| Formula | Symmetry | System | expt. | Method | Remark | Result |
|---|---|---|---|---|---|---|
| monoclinic CrSe$_{4}$Ti | No. 10 | - | - | r2SCAN meta-GGA | - | magnetic moment per atom 0.40 μB/atom |
| trigonal AgErTe$_{2}$ | No. 156 | - | - | HSE06 hybrid DFT | 4f moments left out | magnetic moment per atom 0.00 μB/atom |
| monoclinic In$_{2}$Nb$_{5}$ | No. 12 | - | - | r2SCAN+rVV10 | - | magnetic moment per atom 0.00 μB/atom |
| triclinic Cl$_{6}$Cu$_{2}$Zr | No. 1 | - | - | r2SCAN+D4 | - | atomic volume 23.2 A^3/atom |
| orthorhombic AgGaSe$_{3}$Zn | No. 21 | (011) facet | - | r2SCAN+rVV10 | - | valence band maximum below the vacuum level 5.84 eV |
| triclinic Ag$_{24}$F$_{48}$Mg$_{7}$Sc | No. 2 | - | - | r2SCAN meta-GGA | the magnetic order is undecided | highest magnetic moment on any atom 0.54 μB; net magnetization 0.08 T; magnitude of the spin polarization at the Fermi level 100 %; ferromagnetic stabilization energy relative to the lowest competing magnetic order 1 meV per magnetic atom |
| orthorhombic Ir$_{3}$Ni$_{13}$ | No. 38 | - | - | r2SCAN meta-GGA | - | K$_{0}$ 234 GPa |
| tetragonal AlCo$_{6}$Si | No. 123 | S as a dilute alloying solute | - | r2SCAN meta-GGA | - | dilute heat of solution of S 0.41 eV; enthalpy of solution of S at saturation 1.74 eV; S solute misfit volume ΔV 0.0 Å^3 |
| trigonal NbS$_{6}$Ta$_{2}$ | No. 162 | (0001) facet | - | r2SCAN+rVV10 | - | E$_{surf}$ 0.21 J m-2 |
| orthorhombic Al$_{2}$IrPt$_{3}$ | No. 51 | - | - | r2SCAN meta-GGA | - | formation energy from the elements -0.81 eV atom⁻¹ |
| orthorhombic Au$_{3}$CaSn$_{2}$ | No. 62 | (101) facet | - | r2SCAN meta-GGA | - | E$_{surf}$ 0.66 J m-2 |
| Ba2HfO4 | I4/mmm | - | - | r2SCAN+rVV10 | - | atomic volume 16.5 A^3/atom |
| monoclinic Ge$_{2}$IrMg$_{2}$ | No. 12 | (20$\bar{1}$) facet | - | r2SCAN meta-GGA | - | electron work function 3.59 eV |
| cubic CoMn$_{3}$Si | No. 198 | - | - | r2SCAN meta-GGA | - | shear modulus G 87 GPa; elastic modulus 214 GPa |
| CaGeO$_{3}$ perovskite | No. 62 | oxygen interstitial ($\mathrm{O_{i}}$) | - | the study of a defect (r2SCAN, against HSE06's band edges) | - | defect formation energy for a midgap Fermi level, minimized over the allowed atomic chemical potentials 3.71 eV; formation energy of the interstitial with the Fermi level at midgap, referenced to the pure element 2.61 eV |
| tetragonal SbSc$_{2}$ | No. 129 | - | - | r2SCAN+rVV10 | the magnetic order is undecided | highest magnetic moment on any atom 0.31 μB; net magnetization 0.07 T; magnitude of the spin polarization at the Fermi level 11 %; ferromagnetic stabilization energy relative to the lowest competing magnetic order 2 meV per magnetic atom |
| 12R-Ba4CeMn3O12 | - | - | - | r2SCAN+U | - | calculated E$_{g}$ 2.36 eV |
| monoclinic Ge$_{2}$Na$_{6}$Se$_{7}$ | No. 15 | - | - | HSE06 hybrid DFT | - | calculated smallest valence-to-conduction band separation at the same k-point 2.68 eV; calculated band gap including spin-orbit coupling 2.62 eV |
| tetragonal Hf$_{2}$In$_{3}$Mg$_{3}$ | No. 123 | - | - | r2SCAN meta-GGA | - | formation energy from the elements -0.14 eV atom⁻¹ |
| tetragonal Ag$_{2}$BeSiTe$_{4}$ | No. 82 | - | - | the study of doping limits (r2SCAN, against HSE06's band edges) | - | n-type doping limit below the CBM 0.96 eV; E$_{F}$ − E$_{V}$ at the p-type doping limit -0.12 eV; larger of the doping-limit offsets E$_{C}$ − E$_{lim}$(n) and E$_{lim}$(p) − E$_{V}$ 0.96 eV |
| orthorhombic RhSn$_{2}$Y | No. 63 | neutral vacant yttrium site ($\mathrm{Va_{Y}}$), Y-rich | - | r2SCAN meta-GGA | - | formation energy E$_{f}$ 2.42 eV |
| orthorhombic BeNPr | No. 63 | - | - | r2SCAN meta-GGA | 4f levels left out | calculated E$_{g}$ 0.00 eV |
| monoclinic Cu$_{7}$Li$_{5}$ | No. 12 | (20$\bar{1}$) facet | - | the study of adsorption in HSE06+D4 (starting from r2SCAN's structures) | - | S adsorption energy (HSE06+D4) -2.81 eV |
| LiRh2Si2 | P4/mbm | (201) surface | - | r2SCAN meta-GGA | - | electron work function 4.52 eV |
| tetragonal Bi$_{3}$Hf$_{4}$Te | No. 99 | - | - | r2SCAN+rVV10 | - | magnetic moment per atom 0.00 μB/atom |
| M'-type LuO$_{4}$Ta | - | - | - | HSE06 hybrid DFT | - | calculated E$_{g}$ 5.78 eV |
| Zn16SbSe15 | Cm | (010) surface | - | DFT (PBEsol) | - | E$_{surf}$ 0.36 J m-2 |
| zinc blende SZn | No. 216 | - | electronic permittivity 5.07 (zincblende) | r2SCAN meta-GGA | - | optical dielectric constant calculated with r2SCAN 5.43 |
| cubic Nd$_{6}$Pd$_{13}$Zn$_{4}$ | No. 229 | - | - | r2SCAN meta-GGA | - | atomic volume 19.3 A^3/atom |
| SiTeS | P21/c | In on Si's site | - | the study of a defect (r2SCAN+rVV10, against HSE06's band edges, with one trapped carrier's self-interaction removed) | - | defect formation energy for a midgap Fermi level, minimized over the allowed atomic chemical potentials 1.10 eV |
| Ga2SbP | I-42d | - | - | evGW0 from r2SCAN | - | evGW0 direct band gap 1.92 eV |
| Y2Cd | I4/mmm | - | - | r2SCAN+rVV10 | - | atomic volume 28.3 A^3/atom |